When the (11-20) face of ScAl2 [P6/mmm, No. 191] (8.9 Å thick layer) is calculated with WC, the work function φ is 4.19 eV.
When a (110)-oriented slab of RuCuZn2 (roughly 8 Å in thickness, outermost Cu sites occupied by Pd) is calculated with DFT (PBEsol), the work function φ is 4.88 eV.
We ran vdW-DF3-opt1 on the (010) surface of TaNbN [P21/m] (9.3 Å film) and found that its work function φ is 3.90 eV.
When the (100) surface of TiCoGe2 [P4/nmm] (7.4 Å film) is calculated with r²SCAN+rVV10, the work function φ is 4.48 eV.
We ran DFT (PBEsol) on a (110) film of YZr2Ga (about 8 Å thick (on the ordered crystal's own axes), with Ta for the outermost Zr) and found that its work function φ is 3.47 eV.
In the lab, Ba (phase not stated) shows a work function of 2.52 eV (approximate, surface-state dependent, photoelectric effect). When the (0001) surface of hcp Ba [P63/mmc] (3.6 Å film) is calculated with MS-PBEl (remark: doubtful), the work function φ is 1.99 eV.
When the (100) face of AgCu4Al2 [I4/mmm, No. 139] (4.5 Å thick layer) is calculated with DFT (PBEsol), the work function φ is 4.30 eV.
When the (101) face of GdFe2B2 [I4/mmm, No. 139] (6.7 Å thick layer) is calculated with HSEsol, the work function φ is 4.67 eV.
We ran DFT (r2SCAN) on the (110) face of LiTaCoAl [F-43m, No. 216] (8.3 Å thick layer) and found that its work function φ is 3.47 eV.
When the (001) face of ZrCoSi [Pnma, No. 62] (7.0 Å thick layer) is calculated with DFT (r2SCAN), the work function φ is 3.37 eV.
We ran hybrid DFT (HSE06) on the (10-10) face of ScNiSn [P-62m, No. 189] (12.3 Å thick layer) and found that its work function φ is 3.67 eV.
We ran MVS on the (100) face of BaPtAuBi2 [P21/m, No. 11] (10.0 Å thick layer) and found that its work function φ is 3.69 eV.
We ran hybrid DFT (HSE06) on the (010) face of In3Se2S2 [C2/m, No. 12] (5.8 Å thick layer) and found that its work function φ is 5.69 eV.
When a (110) film of Pd2AuBi (about 9 Å thick, with Pt for the outermost Au) is calculated with HSE12s, the work function φ is 4.72 eV.
We ran DFT-LDA on the (010) face of Ti2VSi2Ge [Cmmm, No. 65] (12.8 Å thick layer) and found that its work function φ is 4.04 eV.
When the (100) face of AgCu6 [Immm, No. 71] (5.3 Å thick layer) is calculated with HISS, the work function φ is 4.26 eV.
We ran hybrid DFT (HSE06) on the (010) face of Sc5ZrP6 [C2/m, No. 12] (5.6 Å thick layer) and found that its work function φ is 3.86 eV.
We ran AM05 on the (010) surface of Ti2WCu4Al [P21/m] (6.7 Å film) and found that its work function φ is 3.54 eV.
We ran SOGGA on the (101) face of Ca3La4 [I4/mmm, No. 139] (11.1 Å thick layer) and found that its work function φ is 2.83 eV.
When a (110)-oriented slab of LaYInGa (~8 Å thick) is calculated with HISS+SOC, the work function φ is 3.51 eV.
We ran DFT-LDA on the (010) face of TiTaW2 [Imm2, No. 44] (9.0 Å thick layer) and found that its work function φ is 4.93 eV.
We ran DFT-LDA on the (101) face of ZrTa2Al4 [I4/mmm, No. 139] (8.4 Å thick layer) and found that its work function φ is 4.62 eV.
We ran DFT (r2SCAN) on a (110)-oriented slab of RuCo2Al (roughly 8 Å in thickness, outermost Al sites occupied by Pt) and found that its work function φ is 5.14 eV.
When the (001) face of AgZn4 [C2/m, No. 12] (16.5 Å thick layer) is calculated with vdW-DF3-opt2, the work function φ is 4.42 eV.